Y2Zn3Ga2 in C2/m was studied in DFT-r2SCAN, where its absorption of a small sphere in water (400 to 700 nm) equals 14 μm²/μm³ and its absorption of a small sphere in water (700 to 1350 nm) equals 6.1 μm²/μm³. Within r2SCAN+U, Cu2UO2(AsO4)2 in C2/m is found to have a mean Bader basin volume (Cu) of 10.3 Å³, a mean Bader basin volume (U) of 14.9 Å³, a mean Bader basin volume (As) of 7.9 Å³ and a mean Bader basin volume (O) of 15.8 Å³. RbCdRuBr6 in C2 was studied in r2SCAN+rVV10, where its energy above hull equals 60 meV/atom, its cohesive energy equals 2.91 eV/atom and its density equals 4.39 g/cm³. Pr(NH2SO3)3·2H2O in P-1 was studied in r2SCAN+rVV10, where its bulk over shear modulus equals 1.78, its longitudinal sound speed equals 4.26 km/s, its transverse sound speed equals 2.42 km/s, its mean sound speed equals 2.69 km/s, its Debye temperature equals 370 K and its minimum lattice thermal conductivity equals 1.1 W/(m K). Within DFT-r2SCAN, Pd7Ga2Sn in I4/mmm is found to have a states at the Fermi level of 0.24 per eV per atom. Within r2SCAN+rVV10, NbS2 in Cmcm is found to have a volume of 19.6 Å³/atom. Within DFT-r2SCAN, Ba2Cu3O2Se2 in I4/mmm is found to have a nearest neighbours (Cu–O) of 2.03 Å, a nearest neighbours (Cu–Se) of 2.49 Å and a nearest neighbours (Ba–O) of 2.71 Å. BaPt2GaGe in I4mm was studied in DFT-r2SCAN, where its unscreened plasma energy of free electrons equals 5.07 eV, its least unscreened plasma energy over polarisations equals 4.11 eV, its lowest plasmon equals 11.90 eV, its plasmonic quality −ε1/ε2 at 633 nm equals 0.99, its sunlight absorbed by an opaque piece equals 41 % and its daylight through a 10 nm film equals 46 %. Within DFT-r2SCAN, ZnGa2Al in P4/mmm is found to have a formation energy of 0.10 eV/atom. Pu2(CN2)3 in C2/m was studied in DFT-r2SCAN, where its mean electron effective mass equals 4.10 m_e. C13H8N2O5 in Fdd2 was studied in r2SCAN+rVV10, where its electron density of states mass equals 3.5 m_e, its effective density of conduction states at 300 K equals 1.6e+20 per cm³, its distance to the next conduction band equals 0.00 eV, its hole density of states mass equals 19 m_e, its effective density of valence states at 300 K equals 2.1e+21 per cm³ and its distance to the next valence band equals 0.00 eV. BaAg3Sn in I4mm was studied in DFT-r2SCAN, where its resistivity times mean free path along worst axis equals 28.8 ×10⁻¹⁶ Ω m². SrPdAl in P4/nmm was studied in DFT-r2SCAN, where its absorption of a small sphere in water (400 to 700 nm) equals 38 μm²/μm³ and its absorption of a small sphere in water (700 to 1350 nm) equals 3.5 μm²/μm³. Ra3Ta2VO9 in P-3m1 was studied in r2SCAN+U, where its nearest neighbours (Ta–O) equals 1.94 Å, its nearest neighbours (V–O) equals 2.18 Å and its nearest neighbours (Ra–O) equals 2.92 Å. Within DFT-r2SCAN, UV2Al20 in Fd-3m is found to have a states at the Fermi level per eV per atom of its element (U 6d) of 0.40, a states at the Fermi level per eV per atom of its element (U 5f) of 2.10, a states at the Fermi level per eV per atom of its element (V 3d) of 0.92 and a states at the Fermi level per eV per atom of its element (Al 3p) of 0.16. Within r2SCAN+rVV10, InHTe in C2/m is found to have a nearest neighbours (H–H) of 0.75 Å, a nearest neighbours (In–In) of 2.77 Å and a nearest neighbours (In–Te) of 2.85 Å. Within r2SCAN+rVV10, KLiBaBr4 in P21/m is found to have a volume of 31.3 Å³/atom. The 119Sn Mössbauer effect in K4Ba2SnP4 in Cc was studied in r2SCAN+rVV10, where its isomer shift against CaSnO3 or SnO2 (Sn) equals 1.51 mm/s, its quadrupole splitting (Sn) equals 0.31 mm/s, its field gradient Vzz (Sn) equals -3.45 ×10²¹ V/m² and its field gradient's asymmetry (Sn) equals 0.76. Within DFT-HSE06, KCeAgSe3 in P21/m is found to have a calculated band gap of 1.08 eV. Ca2Ir2In in Immm was studied in DFT-r2SCAN, where its volume equals 22.0 Å³/atom. AsTeCl in P3m1 was studied in r2SCAN+rVV10, where its electron density of states mass equals 0.25 m_e, its effective density of conduction states at 300 K equals 3.2e+18 per cm³, its distance to the next conduction band equals 0.59 eV, its hole mass equals 0.84 m_e, its hole density of states mass equals 1.7 m_e and its effective density of valence states at 300 K equals 5.6e+19 per cm³. Ta3VS6 in P6322 was studied in DFT-r2SCAN, where its cohesive energy with spin-orbit coupling equals 5.82 eV/atom. Within r2SCAN+rVV10 shifted to the HSE06 gap, C15H12N4OS in P-1 is found to have an onset of direct absorption at 1 per μm of 3.63 eV, a calculated onset above band gap of 0.07 eV, an onset of direct absorption at 10 per μm of 3.95 eV, a direct absorption at 589 nm of 0.00 per μm and an efficiency of an ideal solar cell 0.5 μm thick by direct absorption of 0.8 %. SmCdGa in P-62m was studied in DFT-r2SCAN, where its reflectance (450 nm) equals 57 %, its reflectance (550 nm) equals 57 %, its reflectance (633 nm) equals 53 % and its reflectance (650 nm) equals 53 %. Rb3EuSi2O7 in P63/mmc was studied in DFT-r2SCAN, where its electron density of states mass equals 3.8 m_e, its effective density of conduction states at 300 K equals 1.9e+20 per cm³, its distance to the next conduction band of its spin equals 0.00 eV, its distance to the conduction bottom of the other spin equals 3.53 eV, its hole mass equals 11 m_e and its hole density of states mass equals 9.5 m_e. T′-samarium copper oxide in I4/mmm was studied in DFT-HSE06 (remark: 4f levels left out), where its calculated least direct gap equals 2.96 eV. Cs2CdHfS4 in Fddd was studied in r2SCAN+rVV10, where its nearest neighbours (Hf–S) equals 2.39 Å, its nearest neighbours (Cd–S) equals 2.55 Å and its nearest neighbours (Cs–S) equals 3.65 Å. Li2CeN2 in P-3m1 was studied in DFT-r2SCAN, where its field gradient Vzz (Li) equals -0.10 ×10²¹ V/m², its field gradient's asymmetry (Li) equals 0.00, its quadrupole coupling size (Li) equals 0.097 MHz, its highest NQR line (Li) equals 0.048 MHz, its field gradient Vzz (Ce) equals 15.5 ×10²¹ V/m² and its field gradient's asymmetry (Ce) equals 0.00. Within DFT-r2SCAN, Sr2Ir12Si7 in P-3 is found to have a volume of 15.3 Å³/atom. Sc3Fe2Sn4 in C2/m was studied in DFT-r2SCAN, where its electrons per atom (filled shells, Sc 3d) equals 1.9, its band centre from the Fermi level (filled shells, Sc 3d) equals -1.73 eV, its electrons per atom (filled shells, Fe 3d) equals 6.8, its band centre from the Fermi level (filled shells, Fe 3d) equals -2.48 eV, its electrons per atom (filled shells, Sn 5s) equals 1.5 and its band centre from the Fermi level (filled shells, Sn 5s) equals -7.72 eV. TiCr3Ge2C2 in P3m1 was studied in DFT-r2SCAN, where its site moments (Ti) equals -0.12 μB. Ba3Pd2Ag4 in C2/m was studied in DFT-r2SCAN, where its electrons per atom (filled shells, Ba 5p) equals 6.0, its band centre from the Fermi level (filled shells, Ba 5p) equals -13.82 eV, its electrons per atom (filled shells, Pd 4d) equals 9.7, its band centre from the Fermi level (filled shells, Pd 4d) equals -2.15 eV, its electrons per atom (filled shells, Ag 4d) equals 9.9 and its band centre from the Fermi level (filled shells, Ag 4d) equals -4.77 eV.